Simulation summary

Crystal & Symmetry & Case & Functional & Remark & Result \\
\hline
Cu$_3$Ni$_2$Pt & P$\bar{6}$m2, #187 & - & rSCAN & doubtful: it includes the strain energy of another functional's geometry & energy of formation 0.0 eV per atom \\
Cl$_3$InLi$_2$ & Immm, #71 & - & r2SCAN+SOC & - & mean electron mass 0.57 electron masses \\
Ni$_2$RuW & I4/mmm, #139 & - & HISS & - & volume 12 Å³ per atom \\
VPt2Ag & P4/mmm & - & r2SCAN+rVV10 & - & energy of formation -0.4 eV per atom \\
AuNiIn & F-43m & on the lattice of AuAgIn & r²SCAN & - & net moment 0.1 μB per atom \\
Ga3AlAs2Sb2 & P3m1 & -3% biaxial strain in the (11-20) plane & optPBE-vdW & without LO-TO splitting & top optical phonon 353 cm⁻¹ \\
YSc5AlN7 & R3m & - & r2SCANh & - & computed band gap 1.0 eV \\
SrGa3 & R-3m & - & LDA & - & density of states within about 0.2 eV of the Fermi level 0.340 states/eV per atom; mean Fermi velocity 7.707 10⁵ m/s \\